Relaxed structures from a DFT study of an O vacancy near the interface of amorphous HfO2 on amorphous SiO2 (model 2)

They can include metastable forms and reference structures, such as a clean host or a free molecule. Learned potentials proposed many of the starting structures, and made any amorphous part.

A reaction's end (H2Hf40O150Si35), relaxed in r2SCAN:
227
Lattice="11 0 0 0 11 0 0 0 24.807" pbc="T T T"
O 3.123 1.668 0.004
Hf 7.724 1.761 0.322
O 4.966 9.367 0.417
O 2.436 9.886 0.444
O 7.255 8.033 0.468
Hf 1.407 0.718 0.664
O 0.733 7.685 0.701
O 8.727 3.331 1.028
Hf 6.641 4.513 1.069
O 5.323 6.162 1.126
Hf 8.618 9.262 1.299
O 4.541 3.838 1.418
Hf 10.54 4.196 1.462
Hf 4.521 1.857 1.617
O 0.292 2.201 1.62
Hf 3.366 5.541 1.615
O 8.236 0.22 1.723
Hf 5.408 8.026 1.819
O 3.379 7.746 1.948
O 6.524 2.273 1.999
O 1.559 4.481 2.135
Hf 1.557 8.69 2.158
O 0.658 10.647 2.224
O 9.891 8.511 2.513
O 2.75 1.241 2.578
O 7.39 5.269 2.657
O 6.839 9.208 2.824
O 5.114 0.298 2.879
O 10.248 5.469 2.985
Hf 7.066 0.351 3.363
Hf 0.673 1.377 3.523
O 1.158 7.224 3.563
O 3.266 5.643 3.656
O 5.42 7.188 3.897
Hf 1.266 5.147 4.009
Hf 10.121 7.286 4.033
O 2.3 9.619 4.15
Hf 3.622 0.176 4.296
O 0.024 3.184 4.356
Hf 7.188 5.508 4.55
O 7.552 1.764 4.692
O 10.206 0.745 4.756
O 8.25 7.279 4.814
O 7.903 10.123 4.903
O 1.987 1.299 5.036
O 5.509 4.407 4.997
Hf 6.475 8.584 4.995
O 4.465 1.876 5.062
O 4.998 9.99 5.223
O 10.738 8.866 5.26
O 8.126 4.055 5.407
Hf 4.257 5.991 5.406
O 10.988 5.956 5.485
Hf 9.453 2.573 5.647
O 2.432 4.515 5.637
Hf 6.184 2.658 5.961
Hf 1.675 8.95 5.96
O 6.262 6.647 6.126
Hf 9.488 10.344 6.119
Hf 2.91 2.71 6.213
O 3.072 7.483 6.194
O 2.846 10.397 6.845
O 6.056 0.893 7.045
O 6.361 8.907 7.022
O 8.932 1.063 7.087
O 10.04 3.772 7.205
O 4.535 3.117 7.267
Hf 0.098 5.534 7.386
O 8.94 8.917 7.526
O 0.347 10.1 7.457
Hf 4.895 10.234 7.515
O 4.399 5.672 7.63
Hf 7.491 7.334 7.737
O 1.017 7.513 7.726
O 1.841 2.144 7.771
O 7.16 3.244 7.753
O 9.406 6.435 8.027
O 1.87 5.001 8.236
Hf 3.002 6.845 8.331
Hf 1.748 0.169 8.65
Hf 7.313 1.223 8.721
Hf 10.512 8.553 8.736
Hf 5.353 4.119 8.813
O 7.02 5.518 8.789
O 3.967 8.622 8.767
Hf 8.74 4.267 8.918
O 3.646 0.516 9.091
O 6.116 10.552 9.102
Hf 1.521 3.384 9.478
O 10.739 4.581 9.471
O 7.175 8.045 9.505
O 8.866 2.399 9.637
O 5.897 2.332 9.724
O 0.595 1.514 9.793
O 3.509 3.382 10.03
O 1.7 9.527 10.001
O 10.247 9.981 10.172
O 8.061 0.125 10.382
O 2.936 6.744 10.385
O 10.758 7.386 10.398
O 5.178 5.309 10.469
Hf 9.874 0.958 10.831
Hf 4.424 1.359 10.846
O 8.667 5.356 10.761
Hf 3.514 8.707 10.823
Hf 6.584 9.587 10.796
Hf 6.834 6.446 10.918
O 1.511 4.481 11.24
O 4.643 10.327 11.226
O 5.34 7.945 11.251
Hf 10.647 5.395 11.377
Hf 3.481 5.007 11.613
Hf 0.264 8.944 11.712
O 7.928 8.061 11.81
O 10.045 3.362 11.921
O 2.785 1.448 12.011
O 5.981 1.263 12.145
O 0.357 0.317 12.221
O 2.152 9.025 12.62
O 8.687 1.342 12.689
O 4.767 3.9 12.736
O 0.353 6.955 12.736
O 6.515 5.882 12.797
O 7.272 10.143 12.882
Si 1.639 0.955 13.048
Si 8.978 2.957 13.049
O 7.495 3.528 12.953
Si 7.155 0.779 13.059
Si 8.315 8.849 13.145
O 9.838 9.303 13.052
O 2.811 6.011 13.24
Si 6.171 4.421 13.352
O 0.508 4.788 13.808
Si 1.339 6.209 13.834
O 1.177 2.216 13.982
Si 2.237 9.886 14.066
O 9.681 3.104 14.493
O 7.911 8.149 14.518
O 6.945 1.127 14.607
Si 0.28 3.388 14.637
O 3.664 9.412 14.673
O 6.162 4.365 14.972
O 1.072 9.419 15.163
O 1.31 6.871 15.326
O 8.342 5.805 15.674
Si 8.47 7.424 15.846
O 5.947 9.995 15.796
H 0.076 10.992 15.839
Si 6.135 0.583 15.881
O 4.643 1.227 16.02
O 9.989 7.905 16.03
Si 4.571 9.159 15.977
O 10.716 0.839 16.127
O 0.678 3.795 16.143
Si 0.584 8.128 16.064
Si 7.144 4.805 16.165
O 5.023 7.629 16.196
O 7.736 3.512 16.926
H 10.566 0.755 17.074
O 2.67 2.49 17.119
O 7.522 7.836 17.101
O 6.97 0.999 17.196
O 6.238 5.572 17.262
O 3.76 9.61 17.295
Si 4.127 1.911 17.412
Si 6.055 7.155 17.364
Si 1.343 3.304 17.513
O 0.916 8.346 17.643
Si 6.88 2.492 17.833
O 5.306 2.932 17.861
O 0.206 2.487 18.36
O 1.84 4.496 18.515
O 3.99 0.846 18.621
Si 3.582 10.299 18.745
O 5.457 7.5 18.797
Si 0.818 9.113 19.088
O 2.053 10.135 19.182
O 10.52 10.086 19.234
O 7.487 2.402 19.3
O 9.632 4.282 19.587
Si 10.612 2.989 19.788
O 4.497 9.644 19.891
Si 2.041 4.414 20.132
Si 5.168 8.22 20.197
O 8.145 10.924 20.157
Si 8.152 1.505 20.45
O 0.811 8.12 20.369
O 9.022 8.457 20.434
O 9.743 1.86 20.527
O 3.507 3.873 20.539
O 7.841 6.181 20.475
Si 9.449 9.998 20.452
O 0.896 3.394 20.696
Si 9.065 5.172 20.822
O 1.839 5.847 20.798
O 6.529 8.477 21
O 4.252 7.268 21.116
Si 7.884 7.643 21.197
O 10.277 6.099 21.289
Si 0.698 6.837 21.357
O 5.951 4.133 21.622
O 7.336 1.897 21.782
Si 4.371 3.953 21.903
O 10.025 10.344 21.919
O 8.55 4.202 22.015
Si 7.187 3.408 22.374
O 4.219 2.475 22.613
O 3.921 5.277 22.745
Si 4.296 6.88 22.693
O 8.213 7.537 22.784
O 0.91 7.123 22.924
O 3.886 10.742 23.193
O 5.778 6.996 23.294
O 3.465 8.081 23.442
Si 9.976 10.807 23.466
Si 4.239 1.255 23.661
O 0.398 0.471 23.848
O 8.832 0.908 23.777
O 6.873 3.25 23.956
Si 7.236 7.022 23.971
Si 3.689 9.473 24.259
Si 0.956 6.498 24.436
O 9.633 9.589 24.488
O 7.644 5.614 24.568
O 5.531 1.194 24.68
O 10.87 5.302 24.7
O 2.411 5.864 24.753

A reaction's end (H2Hf40O150Si35), relaxed in r2SCAN:
227
Lattice="11 0 0 0 11 0 0 0 24.807" pbc="T T T"
O 3.119 1.66 0.001
Hf 7.73 1.766 0.314
O 4.97 9.363 0.429
O 7.252 8.008 0.495
O 2.437 9.885 0.456
Hf 1.402 0.72 0.671
O 0.754 7.674 0.694
O 8.722 3.329 1.049
Hf 6.64 4.494 1.102
O 5.323 6.154 1.164
Hf 8.612 9.262 1.303
O 4.533 3.832 1.447
Hf 10.533 4.197 1.513
Hf 4.516 1.852 1.615
O 0.294 2.21 1.629
O 8.236 0.225 1.718
Hf 3.37 5.537 1.661
Hf 5.409 8.026 1.837
O 6.522 2.284 1.99
O 3.379 7.748 1.965
O 1.553 4.492 2.182
Hf 1.554 8.696 2.161
O 0.654 10.657 2.231
O 9.905 8.521 2.507
O 2.746 1.246 2.582
O 7.399 5.29 2.659
O 6.844 9.226 2.829
O 5.115 0.317 2.891
O 10.24 5.496 3.023
Hf 7.072 0.376 3.361
Hf 0.678 1.396 3.531
O 1.161 7.249 3.579
O 3.259 5.658 3.7
O 5.417 7.221 3.914
Hf 1.257 5.173 4.05
Hf 10.128 7.316 4.053
O 2.293 9.654 4.157
Hf 3.618 0.209 4.309
O 0.012 3.211 4.354
Hf 7.197 5.549 4.55
O 7.571 1.797 4.677
O 10.212 0.777 4.769
O 8.254 7.323 4.819
O 7.903 10.158 4.91
O 1.987 1.352 5.048
O 5.517 4.456 4.977
Hf 6.476 8.62 5.008
O 4.468 1.916 5.053
O 4.994 10.021 5.232
O 10.736 8.907 5.272
O 8.125 4.088 5.396
Hf 4.269 6.036 5.429
O 10.995 6.005 5.523
Hf 9.452 2.613 5.652
O 2.401 4.554 5.694
Hf 6.195 2.709 5.943
Hf 1.673 8.985 5.972
O 6.283 6.677 6.133
Hf 9.489 10.382 6.123
Hf 2.928 2.752 6.232
O 3.08 7.529 6.211
O 2.833 10.448 6.833
O 6.054 0.94 7.017
O 6.346 8.929 7.031
O 8.929 1.101 7.095
O 4.574 3.205 7.226
O 10.024 3.829 7.211
Hf 0.129 5.56 7.432
O 8.921 8.977 7.529
O 0.353 10.123 7.482
Hf 4.888 10.288 7.504
O 4.415 5.749 7.627
O 7.177 3.28 7.736
Hf 7.507 7.38 7.742
O 1.036 7.575 7.749
O 1.918 2.22 7.833
O 9.466 6.541 8.072
O 1.875 5.089 8.32
Hf 2.996 6.891 8.354
Hf 1.742 0.224 8.643
Hf 7.318 1.257 8.679
Hf 10.486 8.563 8.737
Hf 5.361 4.225 8.783
O 7.079 5.571 8.775
O 3.96 8.698 8.789
Hf 8.755 4.29 8.932
O 3.691 0.582 9.019
O 6.144 10.583 9.063
O 10.743 4.578 9.499
O 7.2 8.092 9.519
O 0.39 1.522 9.584
Hf 1.549 3.367 9.588
O 5.87 2.367 9.678
O 8.784 2.452 9.668
O 3.613 3.659 9.884
O 1.751 9.68 10.093
O 10.246 9.994 10.177
O 8.063 0.159 10.358
O 5.234 5.461 10.438
O 2.959 6.863 10.416
O 10.811 7.432 10.428
Hf 4.418 1.488 10.747
Hf 9.856 1.008 10.799
O 8.69 5.407 10.791
Hf 3.551 8.811 10.825
Hf 6.604 9.649 10.772
Hf 6.889 6.512 10.949
O 2.372 2.03 11.159
O 1.541 4.651 11.222
O 4.653 10.455 11.165
O 5.372 8.049 11.298
Hf 10.673 5.494 11.384
Hf 3.527 5.123 11.555
Hf 0.291 9.057 11.727
O 7.989 8.1 11.839
O 10.045 3.332 11.888
O 0.463 0.454 12.142
O 5.945 1.348 12.139
Si 1.783 1.334 12.556
O 4.791 3.896 12.618
O 8.639 1.351 12.692
O 2.124 9.213 12.738
H 3.098 0.686 12.783
O 6.497 5.897 12.806
O 0.418 7.124 12.777
O 7.239 10.167 12.873
Si 7.099 0.806 13.047
Si 9.005 2.94 13.05
O 9.841 9.482 13.03
O 7.547 3.581 13.105
Si 8.35 8.925 13.158
Si 6.144 4.43 13.342
O 2.82 6.013 13.257
O 1.39 2.525 13.609
O 0.354 4.933 13.661
Si 1.35 6.258 13.822
Si 2.175 9.596 14.329
O 9.842 2.969 14.447
Si 0.384 3.482 14.422
O 8.044 8.195 14.55
O 1.995 0.209 14.565
O 6.875 1.069 14.612
O 3.596 9.015 14.779
O 5.966 4.378 14.96
H 1.383 0.404 15.281
O 0.948 9.116 15.279
O 1.344 6.656 15.409
O 8.19 5.712 15.562
O 5.903 9.848 15.714
Si 6.069 0.439 15.848
Si 8.44 7.3 15.835
O 0.876 3.797 15.922
O 4.571 1.056 15.997
Si 4.591 8.95 16.033
Si 7.032 4.703 16.122
O 9.983 7.551 16.157
Si 0.552 7.841 16.202
O 5.064 7.442 16.291
O 7.644 3.346 16.752
O 2.599 2.325 17.085
O 7.535 7.714 17.12
O 6.891 0.848 17.177
O 3.815 9.473 17.341
Si 4.074 1.778 17.37
Si 1.377 3.327 17.376
O 6.286 5.424 17.367
Si 6.103 7.01 17.463
Si 6.817 2.373 17.743
O 5.244 2.826 17.77
O 0.904 8.114 17.763
O 0.11 2.623 18.125
O 1.944 4.474 18.389
O 3.968 0.751 18.613
Si 3.587 10.201 18.763
O 5.522 7.415 18.883
Si 0.81 9.013 19.132
O 2.048 10.033 19.149
O 7.436 2.355 19.206
O 10.524 10.001 19.229
O 9.582 4.319 19.517
Si 10.567 3.019 19.609
O 4.494 9.578 19.926
Si 2.062 4.379 20.023
O 8.15 10.894 20.102
O 9.734 1.859 20.34
Si 5.18 8.169 20.256
Si 8.147 1.484 20.353
Si 9.45 9.978 20.445
O 0.886 3.353 20.497
O 3.503 3.84 20.512
O 7.827 6.182 20.501
O 0.815 8.107 20.469
O 9.019 8.44 20.49
O 1.817 5.8 20.701
Si 9.05 5.16 20.802
O 6.522 8.465 21.077
O 4.245 7.223 21.156
Si 7.882 7.63 21.249
O 10.278 6.05 21.296
Si 0.709 6.765 21.365
O 5.94 4.095 21.601
O 7.364 1.876 21.706
Si 4.359 3.919 21.885
O 10.019 10.384 21.9
O 8.55 4.167 21.977
Si 7.19 3.369 22.336
O 4.207 2.439 22.592
O 3.901 5.231 22.745
Si 4.285 6.835 22.733
O 8.214 7.502 22.83
O 0.961 7.01 22.928
O 3.883 10.719 23.2
O 5.77 6.94 23.329
O 3.467 8.052 23.475
Si 9.968 10.816 23.458
Si 4.234 1.236 23.66
O 8.839 0.932 23.763
O 0.396 0.457 23.855
O 6.889 3.219 23.92
Si 7.229 6.986 24.007
Si 3.689 9.457 24.275
Si 0.978 6.456 24.464
O 9.601 9.598 24.472
O 7.645 5.578 24.594
O 5.526 1.188 24.678
O 10.878 5.278 24.743
O 2.432 5.828 24.788

A reaction's end (H2Hf40O150Si35), relaxed in r2SCAN:
227
Lattice="11 0 0 0 11 0 0 0 24.807" pbc="T T T"
Hf 7.721 1.758 0.302
O 4.966 9.369 0.424
O 2.433 9.883 0.442
O 7.256 8.019 0.486
Hf 1.406 0.72 0.658
O 0.721 7.687 0.714
O 8.726 3.32 1.024
Hf 6.634 4.498 1.078
O 5.319 6.154 1.135
Hf 8.614 9.265 1.298
O 4.527 3.832 1.41
Hf 10.53 4.202 1.456
Hf 4.518 1.854 1.604
O 0.294 2.208 1.616
Hf 3.357 5.541 1.603
O 8.23 0.223 1.715
Hf 5.406 8.021 1.82
O 3.375 7.744 1.943
O 6.52 2.28 1.985
O 1.55 4.488 2.131
Hf 1.559 8.697 2.155
O 0.657 10.653 2.223
O 9.887 8.525 2.518
O 2.749 1.244 2.573
O 7.382 5.263 2.662
O 6.831 9.216 2.829
O 5.114 0.309 2.881
O 10.243 5.481 2.98
Hf 7.067 0.363 3.355
Hf 0.671 1.385 3.514
O 3.264 5.643 3.648
O 1.158 7.235 3.57
O 5.414 7.198 3.897
Hf 1.261 5.155 4.002
Hf 10.119 7.294 4.029
O 2.3 9.63 4.144
Hf 3.62 0.189 4.291
O 0.022 3.194 4.351
Hf 7.189 5.523 4.551
O 7.554 1.78 4.682
O 10.205 0.756 4.754
O 8.249 7.295 4.816
O 7.9 10.139 4.9
O 1.985 1.313 5.03
O 5.512 4.424 4.999
Hf 6.472 8.599 4.99
O 4.462 1.889 5.055
O 4.989 9.997 5.226
O 10.735 8.878 5.257
O 8.139 4.073 5.394
Hf 4.253 6.006 5.393
O 10.981 5.962 5.481
Hf 9.456 2.587 5.642
O 2.424 4.53 5.635
Hf 6.183 2.668 5.949
Hf 1.672 8.963 5.949
O 6.259 6.669 6.125
Hf 9.486 10.354 6.113
Hf 2.908 2.725 6.206
O 3.07 7.497 6.186
O 2.842 10.412 6.838
O 6.057 0.906 7.034
O 6.373 8.933 7.019
O 8.928 1.073 7.086
O 10.048 3.777 7.205
O 4.535 3.133 7.254
Hf 0.097 5.543 7.38
O 0.345 10.119 7.446
O 8.95 8.927 7.527
Hf 4.892 10.244 7.503
O 4.391 5.689 7.616
O 7.171 3.266 7.729
Hf 7.497 7.353 7.728
O 1.016 7.524 7.719
O 1.842 2.16 7.769
O 9.403 6.437 8.021
O 1.869 5.016 8.238
Hf 2.998 6.862 8.322
Hf 1.731 0.183 8.635
Hf 7.321 1.238 8.702
Hf 10.523 8.569 8.741
Hf 5.357 4.154 8.785
O 7.015 5.538 8.779
O 3.97 8.637 8.754
Hf 8.737 4.285 8.913
O 3.638 0.527 9.079
O 6.089 10.588 9.109
Hf 1.511 3.398 9.475
O 10.734 4.593 9.473
O 7.177 8.064 9.496
O 8.857 2.421 9.644
O 5.892 2.364 9.671
O 0.582 1.53 9.782
O 3.504 3.378 10.028
O 1.696 9.533 9.969
O 10.257 9.995 10.17
O 8.076 0.122 10.34
O 2.932 6.764 10.379
O 10.754 7.404 10.401
O 5.164 5.322 10.454
Hf 9.868 0.963 10.825
Hf 4.42 1.408 10.772
O 8.658 5.378 10.751
Hf 3.5 8.722 10.81
Hf 6.59 9.605 10.78
Hf 6.824 6.46 10.91
O 1.513 4.499 11.234
O 5.332 7.972 11.231
O 4.637 10.359 11.259
Hf 10.642 5.417 11.376
Hf 3.48 5.02 11.613
Hf 0.264 8.964 11.727
O 7.904 8.068 11.811
O 6.058 1.319 12.028
O 2.778 1.446 11.997
O 10.03 3.415 11.953
O 0.348 0.321 12.207
O 2.168 9.051 12.597
O 8.689 1.362 12.688
O 4.766 3.882 12.732
O 0.359 6.966 12.737
O 6.488 5.881 12.778
O 7.26 10.165 12.856
H 4.589 10.813 12.947
Si 7.144 0.805 13.041
Si 1.639 0.92 13.049
O 9.812 9.313 13.03
Si 8.989 2.967 13.088
O 7.507 3.55 13.063
Si 8.292 8.86 13.145
O 2.822 6.027 13.233
Si 6.151 4.436 13.377
H 4.316 1.148 13.666
O 4.453 0.209 13.832
O 0.543 4.794 13.808
Si 1.353 6.232 13.84
O 1.199 2.181 14.014
Si 2.219 9.856 14.106
O 9.741 3.054 14.518
O 7.898 8.163 14.521
O 6.923 1.117 14.598
Si 0.331 3.4 14.628
O 3.477 9.097 14.815
O 6.074 4.43 14.996
O 0.96 9.432 15.105
O 1.303 6.886 15.326
O 8.301 5.791 15.645
Si 6.051 0.53 15.833
Si 8.453 7.408 15.841
O 5.855 9.938 15.782
O 9.973 7.858 16.032
Si 0.556 8.155 16.045
Si 4.515 9.057 16.035
O 4.609 1.246 16.094
O 0.73 3.772 16.14
Si 7.117 4.788 16.172
O 5.023 7.55 16.285
O 7.716 3.446 16.836
O 6.935 0.932 17.141
O 7.532 7.817 17.114
O 2.698 2.526 17.219
O 6.296 5.532 17.347
Si 6.087 7.117 17.43
O 3.777 9.575 17.373
Si 4.143 1.909 17.502
Si 1.359 3.339 17.549
O 0.917 8.375 17.619
Si 6.904 2.421 17.785
O 5.347 2.903 17.929
O 0.206 2.505 18.345
O 1.814 4.552 18.543
O 3.99 0.83 18.694
Si 3.588 10.28 18.807
O 5.516 7.489 18.864
Si 0.817 9.106 19.079
O 7.575 2.343 19.225
O 2.056 10.116 19.232
O 10.518 10.066 19.243
O 9.625 4.268 19.595
Si 10.613 2.975 19.783
O 4.502 9.627 19.957
Si 2.034 4.424 20.157
O 8.151 10.894 20.179
O 0.808 8.084 20.342
Si 5.188 8.211 20.251
Si 8.177 1.48 20.428
O 9.765 1.838 20.536
O 3.503 3.873 20.541
O 7.84 6.171 20.5
O 9.029 8.433 20.458
Si 9.459 9.973 20.461
O 0.895 3.386 20.695
Si 9.067 5.159 20.829
O 1.849 5.834 20.87
O 4.268 7.237 21.144
O 6.539 8.473 21.071
Si 7.893 7.628 21.23
O 10.282 6.077 21.302
Si 0.691 6.837 21.368
O 5.952 4.127 21.607
O 7.331 1.897 21.736
Si 4.376 3.94 21.9
O 10.045 10.319 21.926
O 8.555 4.19 22.025
Si 7.187 3.396 22.355
O 4.228 2.455 22.599
Si 4.304 6.853 22.718
O 3.935 5.247 22.774
O 8.232 7.512 22.816
O 0.883 7.158 22.934
O 3.887 10.725 23.191
O 5.786 6.97 23.322
O 3.474 8.061 23.46
Si 9.975 10.802 23.462
Si 4.242 1.24 23.65
O 8.82 0.898 23.756
O 0.389 0.479 23.85
O 6.87 3.238 23.939
Si 7.245 7 23.992
Si 3.691 9.462 24.262
Si 0.94 6.51 24.436
O 9.633 9.592 24.494
O 7.655 5.596 24.595
O 5.531 1.183 24.673
O 10.857 5.311 24.698
O 2.395 5.872 24.747
O 3.124 1.659 24.799

A reaction's end (H2Hf40O150Si35), relaxed in r2SCAN:
227
Lattice="11 0 0 0 11 0 0 0 24.807" pbc="T T T"
Hf 7.702 1.768 0.293
O 4.959 9.382 0.439
O 2.42 9.879 0.429
O 7.24 8.015 0.51
Hf 1.399 0.723 0.665
O 0.722 7.672 0.688
O 8.704 3.321 1.036
Hf 6.623 4.487 1.108
O 5.311 6.152 1.151
Hf 8.602 9.281 1.282
O 4.507 3.831 1.423
Hf 10.514 4.204 1.449
Hf 4.5 1.854 1.603
O 0.275 2.211 1.615
Hf 3.347 5.54 1.611
O 8.208 0.232 1.71
Hf 5.391 8.024 1.83
O 3.357 7.746 1.94
O 6.5 2.292 1.981
O 1.531 4.492 2.132
Hf 1.535 8.692 2.141
O 0.636 10.651 2.215
O 9.873 8.529 2.496
O 2.727 1.242 2.566
O 7.356 5.248 2.694
O 6.809 9.228 2.835
O 5.095 0.324 2.893
O 10.22 5.489 2.967
Hf 7.048 0.371 3.355
Hf 0.634 1.387 3.515
O 1.127 7.242 3.564
O 3.234 5.656 3.651
O 5.385 7.206 3.901
Hf 1.231 5.163 3.999
Hf 10.087 7.303 4.018
O 2.268 9.634 4.14
Hf 3.585 0.195 4.293
O 10.984 3.197 4.346
Hf 7.159 5.529 4.577
O 7.519 1.793 4.684
O 10.169 0.758 4.753
O 8.219 7.303 4.813
O 7.865 10.151 4.907
O 1.95 1.324 5.024
O 5.475 4.431 5.008
Hf 6.44 8.61 4.994
O 4.425 1.896 5.062
O 4.949 9.997 5.228
O 10.698 8.887 5.252
O 8.097 4.077 5.429
Hf 4.218 6.012 5.394
O 10.941 5.971 5.472
Hf 9.421 2.59 5.647
O 2.394 4.536 5.63
Hf 1.634 8.97 5.945
Hf 6.144 2.679 5.958
O 6.219 6.68 6.133
Hf 9.451 10.359 6.121
Hf 2.872 2.732 6.21
O 3.016 7.49 6.183
O 2.798 10.423 6.823
O 6.015 0.911 7.035
O 6.338 8.946 7.023
O 8.889 1.08 7.085
O 10.017 3.778 7.211
O 4.493 3.133 7.269
Hf 0.04 5.557 7.372
O 8.918 8.927 7.534
O 0.309 10.134 7.45
Hf 4.845 10.255 7.498
O 4.352 5.684 7.624
O 7.108 3.275 7.748
Hf 7.45 7.362 7.738
O 0.959 7.535 7.727
O 1.806 2.171 7.772
O 9.334 6.417 8.01
O 1.812 5.018 8.222
Hf 2.939 6.843 8.306
Hf 1.68 0.215 8.632
Hf 7.26 1.248 8.706
O 3.913 8.628 8.723
Hf 5.306 4.153 8.812
O 6.958 5.55 8.789
Hf 10.483 8.602 8.763
Hf 8.688 4.315 8.91
O 3.597 0.516 9.053
O 6.041 10.585 9.111
Hf 1.451 3.423 9.483
O 10.682 4.623 9.487
O 7.141 8.074 9.505
O 8.795 2.439 9.623
O 5.842 2.356 9.704
O 0.513 1.565 9.759
O 3.456 3.411 10.035
O 1.657 9.569 10.009
O 10.213 10.041 10.17
O 8.002 0.15 10.364
O 2.908 6.741 10.364
O 10.71 7.451 10.417
O 5.151 5.297 10.51
O 8.619 5.402 10.75
Hf 9.787 1.016 10.814
Hf 4.368 1.372 10.778
Hf 3.479 8.703 10.758
Hf 6.552 9.603 10.787
Hf 6.794 6.468 10.928
O 1.437 4.504 11.248
O 5.299 7.967 11.233
O 4.58 10.344 11.245
Hf 10.586 5.456 11.399
Hf 3.437 5 11.632
Hf 0.261 9.043 11.744
O 7.901 8.086 11.804
O 2.703 1.478 11.907
O 9.906 3.415 11.939
O 5.898 1.291 12.124
O 0.27 0.426 12.168
O 2.237 8.994 12.601
O 8.576 1.377 12.697
O 0.33 7.117 12.719
O 6.534 5.947 12.815
Si 1.494 1.195 12.943
O 4.715 4.035 12.88
O 7.203 10.146 12.858
O 9.782 9.396 13.027
H 4.126 10.644 13.008
Si 7.052 0.781 13.054
Si 8.88 2.979 13.092
O 7.399 3.556 13.138
Si 8.281 8.872 13.145
O 2.691 5.987 13.223
Si 6.127 4.552 13.483
O 1.128 2.592 13.689
O 0.217 5.003 13.736
Si 1.247 6.301 13.812
O 3.782 10.618 13.92
H 1.702 0.348 14.094
Si 2.725 9.396 14.137
O 9.654 3.076 14.52
Si 0.2 3.575 14.537
O 7.929 8.132 14.52
O 6.808 1.024 14.608
O 3.691 8.332 14.892
O 6.156 4.654 15.107
O 1.389 9.402 15.129
O 1.286 6.846 15.335
O 8.508 5.805 15.694
O 5.845 9.802 15.727
Si 5.982 0.398 15.839
Si 8.617 7.446 15.821
O 10.096 8.069 15.859
O 4.529 1.096 16.002
O 0.757 3.888 16.011
Si 0.695 8.2 16.024
Si 4.677 8.734 16.101
Si 7.306 4.802 16.232
O 5.352 7.346 16.501
O 7.736 3.322 16.732
O 6.851 0.838 17.14
O 2.625 2.465 17.105
O 7.825 7.836 17.188
O 3.851 9.37 17.349
Si 4.075 1.84 17.366
Si 1.35 3.385 17.423
O 6.73 5.482 17.59
Si 6.457 7.062 17.636
O 0.936 8.349 17.622
Si 6.842 2.369 17.694
O 5.28 2.866 17.744
O 0.125 2.626 18.186
O 1.881 4.546 18.442
O 3.966 0.755 18.558
Si 3.649 10.191 18.732
O 5.863 7.525 19.024
Si 0.849 9.081 19.083
O 7.449 2.333 19.167
O 2.132 10.033 19.21
O 10.567 10.064 19.245
O 9.555 4.335 19.537
Si 10.556 3.044 19.651
O 4.61 9.64 19.901
Si 2.044 4.412 20.066
O 8.168 10.9 20.104
Si 8.143 1.492 20.34
O 0.811 8.072 20.348
Si 5.317 8.271 20.327
O 9.726 1.88 20.377
Si 9.482 10.008 20.445
O 3.49 3.838 20.507
O 9.057 8.466 20.517
O 0.859 3.404 20.555
O 7.836 6.238 20.577
Si 9.047 5.187 20.825
O 1.865 5.822 20.785
O 4.34 7.282 21.142
O 10.302 6.052 21.296
Si 0.715 6.803 21.345
Si 7.933 7.683 21.328
O 6.589 8.576 21.26
O 5.941 4.101 21.573
O 7.35 1.89 21.688
Si 4.364 3.93 21.866
O 10.046 10.408 21.904
O 8.546 4.186 21.996
Si 7.183 3.381 22.323
O 4.21 2.455 22.589
O 3.925 5.255 22.716
Si 4.34 6.849 22.708
O 0.931 7.112 22.909
O 8.292 7.501 22.899
O 3.886 10.724 23.189
O 5.82 6.906 23.331
O 3.513 8.052 23.463
Si 9.971 10.844 23.453
Si 4.231 1.243 23.644
O 8.82 0.941 23.752
O 0.388 0.503 23.851
O 6.87 3.237 23.909
Si 7.264 6.975 24.035
Si 3.692 9.462 24.264
Si 0.954 6.486 24.421
O 9.613 9.626 24.473
O 5.52 1.192 24.669
O 10.865 5.292 24.681
O 7.683 5.583 24.654
O 2.408 5.851 24.741
O 3.114 1.659 24.794
